First-principles data

When AgNiFe4F15 (P21/m) is calculated with r2SCAN+U, the net moment is 0.00 μB per atom. When Zn2InCrS5 (Pm) is calculated with r2SCAN+rVV10, the density is 4.08 g/cm³, the energy above competing phases is 51 meV/atom and the cohesive energy is 3.70 eV/atom. We ran r2SCAN on CuHfF2 (P-4) and found that its volume is 12.9 Å³ per atom. We ran r2SCAN on GdCd4O(BO3)3 (Cm) and found that its density is 6.13 g/cm³, its energy above competing phases is 6 meV/atom and its cohesive energy is 5.30 eV/atom. When Ti3Fe2Rh3Sn3 (P3m1) is calculated with PBEsol, the volume is 15.6 Å³ per atom. We ran r2SCAN+rVV10 on IrSbTe4 (P-1) and found that its calculated band gap is 0.05 eV. When the (301) surface plane of Li2TaO3(OH) (I-4) is calculated with r2SCAN, the surface energy is 0.65 J/m². Experiment gives MgCO3 (R-3c) a formation enthalpy of -1095.8 kJ/mol (298 K) and a cohesive energy of 2707.7 kJ/mol (298.15 K, atomisation enthalpy at 298 K). We ran the RPA on formation and cohesion (on r2SCAN's orbitals) on magnesite (MgCO3) (R-3c) and found that its formation energy by the RPA is -2.24 eV per atom and its cohesive energy by the RPA is 5.41 eV per atom. We ran r2SCAN+rVV10 on a Ca5Sb3(10-12) slab (P63/mcm) and found that its surface energy is 0.68 J/m². We ran r2SCAN+rVV10 on ZnTi2GeS6 (Pm) and found that its volume is 20.0 Å³ per atom. In experiments on Bi2Ge2Te5 (P-3m1), the density is 7.28 g/cm³ (trigonal, 87 K, from X-ray cell). When hexagonal Bi2Ge2Te5 (P-3m1) is calculated with rev-vdW-DF2, the density is 7.09 g/cm³ and the energy above competing phases is 8 meV/atom. We ran PBEsol+DMFT at 600 K with J = 0.45 eV, paramagnetic on CrNb5O6 (P4/mmm) (j: 0.45, double counting: following, bands: pbesol, kelvin: 600) and found that its paramagnet's gap by DMFT is 0.0 eV, its mass enhancement by DMFT is 2.12, its electronic heat capacity coefficient γ by DMFT, per formula unit is 40.8 mJ/(mol K²), its paramagnet's largest lasting local moment along one axis by DMFT is 1.41 μB and its largest instantaneous local moment along one axis by DMFT is 2.08 μB. We ran PET-MAD, harmonic, on a structure that the potential relaxed and DFT didn't on Rh2Al2Bi (P3m1) and found that its lowest optical phonon at Γ (negative if imaginary) by a learned potential is 3 cm⁻¹, its highest phonon at Γ without the LO shift by a learned potential is 348 cm⁻¹, its lowest phonon among the waves that double the cell (negative if imaginary) by a learned potential is -9 cm⁻¹, its most imaginary phonon (negative, or 0 if there is none) by a learned potential is -9 cm⁻¹ and its top of the phonon spectrum by a learned potential is 405 cm⁻¹. When V2Au3P3 (C2/m) is calculated with r2SCAN+rVV10, the volume is 15.1 Å³ per atom. We ran r2SCAN+DMFT at 600 K with a fixed double counting, paramagnetic on TaNb3C4 (Cmmm) and found that its paramagnet's gap by DMFT is 0.0 eV, its mass enhancement by DMFT is 1.05, its electronic heat capacity coefficient γ by DMFT, per formula unit is 6.4 mJ/(mol K²), its largest instantaneous local moment along one axis by DMFT is 1.64 μB and its paramagnet's largest lasting local moment along one axis by DMFT is 0.02 μB. When Ba2MnAuTe2F3 (P-3m1) is calculated with r2SCAN+rVV10, the largest atomic moment is 4.31 μB, the magnetisation is 0.00 T and the lead of parallel spins over the best other order is -200.1 meV per magnetic atom. We ran r2SCAN on Mo4Ir5Ge (P21/c) and found that its calculated band gap is 0.00 eV. We ran r2SCAN on Mn5AgGe4 (Pmm2) and found that its net moment is 0.00 μB per atom. When Fe6GaGe (Fm-3m) is calculated with r2SCAN, the largest atomic moment is 2.65 μB, the magnetisation is 1.79 T, the size of the spin polarisation at Fermi level is 8 % and the lead of parallel spins over the best other order is 158 meV per magnetic atom. When K2Pt3TiI6Cl6 (C2/m) (start: HSE06) is calculated with G0W0 from HSE06, the least direct gap by G0W0 from HSE06 is 2.35 eV and the excess of the least direct gap over the band gap by G0W0 from HSE06 is 0.05 eV. We ran r2SCAN on ZnFe2S4 (Pmn21) and found that its net moment is 0.00 μB per atom. When ZnCr4N5 (I4/m) is calculated with r2SCAN, the net moment is 0.00 μB per atom. We ran r2SCAN+rVV10 on Mo2CoAs3 (Pnma) and found that its largest atomic moment is 0.85 μB, its magnetisation is 0.00 T, its size of the spin polarisation at Fermi level is 0.00 % and its lead of parallel spins over the best other order is -8 meV per magnetic atom. When Sc2Pd5Bi3 (C2/c) is calculated with r2SCAN+rVV10, the energy of formation is -0.55 eV per atom. We ran r2SCAN on AgCuO (Cmme) and found that its density is 6.88 g/cm³ and its cohesive energy is 3.56 eV/atom. We ran r2SCAN+U on CsTiO2 (I-42d) and found that its energy of formation is -2.52 eV per atom. When Ba2Al2Te5 (P1) is calculated with r2SCAN, the net moment is 0.00 μB per atom. When Ru2VO4F2 (Cmmm) is calculated with r2SCAN+U, the density is 6.00 g/cm³, the energy above competing phases is 87 meV/atom and the states at Fermi level is 0.23 per eV per atom. When Al2RhSe5 (P21/m) is calculated with r2SCAN+rVV10, the density is 4.76 g/cm³, the energy above competing phases is 33 meV/atom, the cohesive energy is 4.14 eV/atom and the states at Fermi level is 0.13 per eV per atom. When BeScON (P3m1) is calculated with AFQMC on cohesion (with the RPA's size correction), the cohesive energy by AFQMC is 6.14 eV per atom and the share of the cohesive energy that comes from correlation is 32 %. When Ba2GeO3 (P63) is calculated with r2SCAN, the energy of formation is -2.42 eV per atom. When ScInHfS5 (C2/c) is calculated with r2SCAN+rVV10, the calculated least direct gap is 1.37 eV.